First-principles data

amorphous In-Zn mixed oxide with a molar In-to-Zn ratio of 1:5, O atom (bonded to 4 Zn; 3.52 Å from the defect) at an O vacancy with one H 2.7 Å away (charge -1; as H on metal; the missing O was bonded to 4 Zn; the metals nearest to the vacant site are Zn at 1.6 Å, Zn at 1.7 Å, Zn at 1.7 Å, Zn at 2.8 Å and Zn at 3.1 Å) by HSE06 on r2SCAN geometries (remark: such values missed their lab check; a learned potential made the glass; metals trap two of the electrons, and in HSE06 such forms are almost never as stable as charge +1) → electric quadrupole coupling constant C_Q of the O-17 nucleus 1.49 MHz
amorphous indium gallium zinc oxide with an atomic ratio of In:Ga:Zn = 5:1:6, O atom (bonded to 2 In and 1 Zn; 2.72 Å from the defect) at an O vacancy holding one H (charge +1; as H on metal; the missing O was bonded to 2 In and 2 Zn; nearest metals Zn at 1.7 Å, In at 2.0 Å, In at 2.6 Å, Zn at 2.8 Å and Zn at 3.0 Å) by HSE06 on r2SCAN geometries (remark: such values missed their lab check; a learned potential made the glass) → electric quadrupole coupling constant C_Q of the O-17 nucleus 4.56 MHz
amorphous Ga-Zn mixed oxide with a molar Ga-to-Zn ratio of 1:1, O atom (bonded to 2 Ga and 1 Zn; 3.39 Å from the defect) at an O vacancy (charge +2; the missing O was bonded to 2 Ga and 1 Zn; nearest metals Ga at 2.7 Å, Ga at 3.2 Å, Ga at 3.3 Å, Zn at 3.4 Å and Ga at 3.5 Å) by HSE06 on r2SCAN geometries (remark: such values missed their lab check; a learned potential made the glass; includes a lasting rearrangement of the glass) → electric quadrupole coupling constant C_Q of the O-17 nucleus 5.23 MHz
amorphous In-Zn mixed oxide with a molar In-to-Zn ratio of 1:2, O atom (bonded to 1 In and 3 Zn at 1.91 to 2.12 Å) (the lower in coupling of 2 such), pristine, quenched model 7 by LAK on r2SCAN geometries (remark: such values missed their lab check; a learned potential made the glass) → electric quadrupole coupling constant C_Q of the O-17 nucleus 2.75 MHz
amorphous indium gallium zinc oxide with an atomic ratio of In:Ga:Zn = 5:1:3, O atom (bonded to 3 In and 1 Zn; 3.45 Å from the defect) at interstitial H (charge -1; as a hydroxyl; nearest metals Ga at 2.3 Å, Zn at 2.4 Å, In at 2.7 Å, Zn at 2.8 Å and In at 2.9 Å) by DFT (r2SCAN) (remark: such values missed their lab check; a learned potential made the glass; it may ionize in a larger cell; metals trap two of the electrons, and in HSE06 such forms are almost never as stable as charge +1; includes a lasting rearrangement of the glass; the sign means little, as η is near 1) → electric quadrupole coupling constant C_Q of the O-17 nucleus 2.54 MHz, asymmetry parameter η of the electric field gradient tensor 0.96
amorphous In-Ga oxide (In:Ga = 2:1), O atom (bonded to 2 In and 1 Ga at 1.82 to 2.19 Å), defect-free, quenched sample 4 by r2SCAN with semicore states (remark: such values missed their lab check; a learned potential made the glass) → electric quadrupole coupling constant C_Q of the O-17 nucleus 5.27 MHz
amorphous In-Zn oxide (In:Zn = 2:1), O atom (bonded to 3 In and 1 Zn; 2.91 Å from the defect) at an O vacancy holding two H (charge 0; as two H on metals; the missing O was bonded to 4 In; nearest metals In at 1.7 Å, In at 2.4 Å, In at 2.4 Å, In at 2.8 Å and Zn at 3.7 Å) by LAK on r2SCAN geometries (remark: such values missed their lab check; a learned potential made the glass; includes a lasting rearrangement of the glass) → electric quadrupole coupling constant C_Q of the O-17 nucleus 2.74 MHz
amorphous Ga-Zn mixed oxide with a molar Ga-to-Zn ratio of 1:5, O atom (bonded to 1 Ga and 3 Zn; 2.82 Å from the defect) at interstitial H (charge -1; as H on metal; nearest metals Zn at 1.6 Å, Zn at 1.7 Å, Zn at 2.5 Å, Zn at 3.0 Å and Ga at 3.0 Å) by DFT (r2SCAN) (remark: such values missed their lab check; a learned potential made the glass; usually not the lowest form at this charge; includes a lasting rearrangement of the glass) → electric quadrupole coupling constant C_Q of the O-17 nucleus 2.81 MHz, asymmetry parameter η of the electric field gradient tensor 0.52
amorphous indium gallium zinc oxide with an atomic ratio of In:Ga:Zn = 3:2:1, O atom (bonded to 1 In and 2 Ga at 1.88 to 2.21 Å), pristine, quenched model 6 by LAK on r2SCAN geometries (remark: such values missed their lab check; a learned potential made the glass) → electric quadrupole coupling constant C_Q of the O-17 nucleus 4.83 MHz
amorphous In-Ga mixed oxide with a molar In-to-Ga ratio of 1:2, O atom (bonded to 3 In and 1 Ga; to 2 In and 1 Ga without the defect; 2.83 Å from the defect) at interstitial H (charge -1; as H on metal; nearest metals In at 1.8 Å, In at 1.9 Å, Ga at 2.6 Å, Ga at 3.0 Å and Ga at 3.1 Å) by HSE06 on r2SCAN geometries (remark: such values missed their lab check; a learned potential made the glass; usually not the lowest form at this charge; includes a lasting rearrangement of the glass) → electric quadrupole coupling constant C_Q of the O-17 nucleus 3.20 MHz
amorphous In-Ga-Zn oxide (In:Ga:Zn = 3:1:2), O atom (bonded to 2 In, 1 Ga and 1 Zn; 3.38 Å from the defect) at interstitial H (charge -1; as a hydroxyl; nearest metals Zn at 2.6 Å, In at 2.8 Å, Ga at 2.8 Å, In at 2.8 Å and Zn at 2.9 Å) by LAK on r2SCAN geometries (remark: such values missed their lab check; a learned potential made the glass; it may ionize in a larger cell; metals trap two of the electrons, and in HSE06 such forms are almost never as stable as charge +1) → electric quadrupole coupling constant C_Q of the O-17 nucleus -1.61 MHz
amorphous Ga-Zn mixed oxide with a molar Ga-to-Zn ratio of 2:1, O atom (bonded to 3 Ga; 3.43 Å from the defect) at an O vacancy (charge +2; the missing O was bonded to 3 Ga; nearest metals Ga at 2.5 Å, Ga at 3.3 Å, Zn at 3.3 Å, Zn at 3.4 Å and Ga at 3.5 Å) by HSE06 on r2SCAN geometries (remark: such values missed their lab check; a learned potential made the glass; includes a lasting rearrangement of the glass) → electric quadrupole coupling constant C_Q of the O-17 nucleus 7.08 MHz
amorphous indium gallium zinc oxide with an atomic ratio of In:Ga:Zn = 1:1:4, O atom (bonded to 1 In and 3 Zn; 2.97 Å from the defect) at interstitial H (charge -1; as a hydroxyl; nearest metals Zn at 2.5 Å, Zn at 2.7 Å, Zn at 2.8 Å, Zn at 2.8 Å and Ga at 3.0 Å) by DFT (r2SCAN) (remark: such values missed their lab check; a learned potential made the glass; metals trap two of the electrons, and in HSE06 such forms are almost never as stable as charge +1) → electric quadrupole coupling constant C_Q of the O-17 nucleus 3.19 MHz, asymmetry parameter η of the electric field gradient tensor 0.33
amorphous In-Ga-Zn oxide (In:Ga:Zn = 1:3:2), O atom (bonded to 1 In and 2 Ga; 2.73 Å from the defect) at interstitial H (charge -1; as H on metal; nearest metals Zn at 1.8 Å, In at 2.0 Å, Zn at 2.6 Å, Ga at 2.8 Å and Ga at 2.9 Å) by DFT (r2SCAN) (remark: such values missed their lab check; a learned potential made the glass; usually not the lowest form at this charge) → electric quadrupole coupling constant C_Q of the O-17 nucleus 2.94 MHz, asymmetry parameter η of the electric field gradient tensor 0.81
amorphous Ga-Zn mixed oxide with a molar Ga-to-Zn ratio of 5:1, O atom (bonded to 2 Ga and 1 Zn; 3.34 Å from the defect) at an O vacancy (charge +2; the missing O was bonded to 3 Ga; nearest metals Ga at 1.7 Å, Ga at 2.4 Å, Ga at 2.7 Å, Ga at 2.9 Å and Ga at 3.2 Å) by LAK on r2SCAN geometries (remark: such values missed their lab check; a learned potential made the glass) → electric quadrupole coupling constant C_Q of the O-17 nucleus 4.39 MHz
amorphous In-Ga mixed oxide with a molar In-to-Ga ratio of 3:1, O atom (bonded to 3 In and 1 Ga at 1.89 to 2.24 Å), pristine, quenched model 8 by r2SCAN with semicore states (remark: such values missed their lab check; a learned potential made the glass) → electric quadrupole coupling constant C_Q of the O-17 nucleus 1.75 MHz